DFT results

Q: What does r²SCAN give for substitutional Ga on the Si site (Ga_{Si}) in magnesium metasilicate ilmenite (1 in 8)?
A: The unit-cell edge length a is 4.773 Å, the length of lattice vector c is 13.59 Å, the mean distance between the dopant and its 6 nearest neighbours is 1.955 Å and the change in average atomic volume is 1.971 %.

Q: What does HSE give for N substituting for O (site 3 of 3) in BaI2O6 (C2/c) (1 in 24)?
A: The unit-cell edge length a is 12.52 Å, the b is 8.256 Å, the length of lattice vector c is 8.405 Å, the mean shortest interatomic distance from the doping site is 1.911 Å and the change in average atomic volume is -0.106 %.

Task: estimate the r²SCAN result for substitutional In on the Mg site (In_{Mg}) in Ba2SrMg (P4/mmm, No. 123) (1 in 8).
Answer: unit-cell edge length a 4.385 Å, length of lattice vector c 10.79 Å, mean distance between the dopant and its 8 nearest neighbours 3.669 Å and change in average atomic volume -0.548 %

Q: What does r²SCAN give for Hg substituting for Al in Ba2Al (I4/mmm) (1 in 9)?
A: The unit-cell edge length a is 4.250 Å, the length of lattice vector c is 15.16 Å, the mean distance between the dopant and its 8 nearest neighbours is 3.558 Å and the change in average atomic volume is 0.312 %.

Task: estimate the r²SCAN result for Chevrel-phase KMo6S8.
Answer: unit-cell edge length a 9.335 Å and length of lattice vector c 11.70 Å
In experiments on KMo6S8 (R-3), a = 9.24, c = 11.57 Å (rhombohedral, hexagonal axes).

Q: What does r²SCAN give for a sheet of SnGeTe2?
A: The unit-cell edge length a is 4.310 Å, the b is 4.749 Å and the separation of the outermost nuclei along the surface normal is 2.885 Å.

Task: estimate the r²SCAN result for substitutional In on the Nb site (In_{Nb}) in D022 niobium trialuminide (11.1% In).
Answer: unit-cell edge length a 3.881 Å, length of lattice vector c 8.531 Å, mean distance between the dopant and its 12 nearest neighbours 2.900 Å and change in average atomic volume 1.896 %

Q: What does r2SCAN+rVV10 give for substitutional Y on the Sn site (Y_{Sn}) in 4H-tin disulfide (1 in 8)?
A: The unit-cell edge length a is 3.709 Å, the length of lattice vector c is 11.58 Å, the mean distance between the dopant and its 6 nearest neighbours is 2.691 Å and the change in average atomic volume is -0.476 %.

Q: What does r²SCAN give for Sc4TiO4Se4 (C2/m)?
A: The unit-cell edge length a is 14.87 Å, the b is 3.519 Å, the length of lattice vector c is 9.245 Å, the D_calc is 4.696 g/cm3, the mean nearest-neighbour distance is 2.239 Å and the conventional-cell β is 117.3 °.

Q: What does r²SCAN give for Ni substituting for Au (4-fold site) in BaAu3Ge (C2/m) (1 in 18)?
A: The unit-cell edge length a is 9.118 Å, the b is 9.186 Å, the length of lattice vector c is 5.538 Å, the mean distance between the dopant and its 4 nearest neighbours is 2.579 Å and the change in average atomic volume is -1.332 %.

Task: estimate the r²SCAN result for substitutional Hg on the Zn site (Hg_{Zn}) in monoclinic zinc molybdate (1 in 4).
Answer: unit-cell edge length a 4.768 Å, b 5.851 Å, length of lattice vector c 4.926 Å, mean distance between the dopant and its 6 nearest neighbours 2.288 Å and change in average atomic volume 5.076 %

Q: What does GGA-PBEsol give for LiLaPd (P-62m, No. 189)?
A: The unit-cell edge length a is 7.319 Å, the length of lattice vector c is 4.188 Å, the D_calc is 6.469 g/cm3, the mean nearest-neighbour distance is 2.842 Å and the average distance d_avg from Li to the 6 nearest atoms is 2.826 Å.

Task: estimate the r²SCAN result for B2 cobalt aluminide.
Answer: unit-cell edge length a 2.823 Å
Experiment gives it a = 2.85 Å (CsCl type).

Q: What does r²SCAN give for In substituting for Zn in Ba4Mg3Zn (P4/mmm) (1 in 4)?
A: The unit-cell edge length a is 4.260 Å, the length of lattice vector c is 17.68 Å, the mean distance between the dopant and its 8 nearest neighbours is 3.631 Å and the change in average atomic volume is 1.008 %.

Task: estimate the r²SCAN result for Ba2GaNbO6 (P4/mmm, No. 123).
Answer: unit-cell edge length a 4.030 Å and length of lattice vector c 8.176 Å

Task: estimate the r²SCAN result for In2Al (Fddd, No. 70).
Answer: unit-cell edge length a 5.692 Å, b 9.460 Å, length of lattice vector c 20.82 Å, D_calc 6.082 g/cm3, mean nearest-neighbour distance 2.922 Å and shortest interatomic distance 2.764 Å

Task: estimate the r²SCAN result for Fe4CoGa (P4/mmm, No. 123).
Answer: unit-cell edge length a 2.959 Å and length of lattice vector c 8.172 Å

Task: estimate the r2SCAN+D3(BJ) result for substitutional P on the Se site (P_{Se}) (site 3 of 4) in Hf3VS4Se4 (Pm, No. 6) (25% P).
Answer: unit-cell edge length a 5.870 Å, b 3.577 Å, length of lattice vector c 12.45 Å, mean distance between the dopant and its 3 nearest neighbours 2.419 Å and change in average atomic volume -2.559 %

Q: What does GGA-PBEsol give for substitutional Ta on the Gd site (Ta_{Gd}) (site 1 of 3) in B-gadolinium oxide (1 in 12)?
A: The unit-cell edge length a is 13.79 Å, the b is 3.524 Å, the length of lattice vector c is 8.648 Å, the mean distance between the dopant and its 7 nearest neighbours is 2.187 Å and the change in average atomic volume is -2.340 %.

Q: What does r²SCAN give for Sc7As2Te2 (Imm2, No. 44)?
A: The unit-cell edge length a is 3.866 Å, the b is 14.37 Å and the length of lattice vector c is 8.749 Å.

Q: What does r²SCAN give for substitutional Pt on the Pd site (Pt_{Pd}) (site 1 of 3) in La2Pd4Ga3Al (C222, No. 21) (1 in 12)?
A: The unit-cell edge length a is 5.956 Å, the b is 6.485 Å, the length of lattice vector c is 10.15 Å, the mean distance between the dopant and its 4 nearest neighbours is 2.547 Å and the change in average atomic volume is -0.120 %.

Task: estimate the r²SCAN result for substitutional Sn on the Mg site (Sn_{Mg}) in AlB2-type magnesium diboride (P6/mmm, No. 191) (1 in 24).
Answer: unit-cell edge length a 3.076 Å, length of lattice vector c 3.516 Å, mean distance between the dopant and its 12 nearest neighbours 2.532 Å and change in average atomic volume 0.638 %

Task: estimate the r²SCAN result for La2Au4AgGe3 (P-4m2, No. 115).
Answer: unit-cell edge length a 4.446 Å and length of lattice vector c 10.79 Å

Q: What does GGA-PBEsol give for Zn substituting for Ir (site 2 of 3) in Ir3Co4Pt (P4mm) (16.7% Zn)?
A: The unit-cell edge length a is 2.635 Å, the length of lattice vector c is 14.24 Å, the mean distance between the dopant and its 12 nearest neighbours is 2.653 Å and the change in average atomic volume is -0.474 %.